Simulation summary

an O-vacancy defect close to the HfO₂-on-GaAs(001) interface (GaAs termination: Ga) (5.7 Å into the amorphous HfO2 from interface 2, the lower cation-terminated (001) face of GaAs against HfO2, at a site bonded to 3 Hf) was studied in HSE06 (remark: one site in one model; one charge is only metastable; not converged with the cell's size; this method missed its lab check), where its transition level above valence band of GaAs (+1/0) equals 2.85 eV, its transition level below conduction band of GaAs (+1/0) equals -1.60 eV, its transition level above valence band of amorphous HfO2 (+1/0) equals 5.01 eV and its transition level below conduction band of amorphous HfO2 (+1/0) equals 0.55 eV. an As vacancy near the interface of pseudomorphic Al0.25Ga0.75As on GaAs(001) (5.0 Å into the Al0.25Ga0.75As from interface 1, at a site bonded to 1 Al + 3 Ga) was studied in HSE06 (remark: one site in one model; a metastable level; includes a wider rearrangement of the stack; this method missed its lab check), where its transition level above valence band of GaAs (+1/0) equals 0.71 eV, its transition level below conduction band of GaAs (+1/0) equals 0.54 eV, its transition level above valence band of Al0.25Ga0.75As (+1/0) equals 0.85 eV, its transition level below conduction band of Al0.25Ga0.75As (+1/0) equals 0.72 eV, its transition level above valence band of GaAs (0/-1) equals 0.62 eV and its transition level below conduction band of GaAs (0/-1) equals 0.63 eV.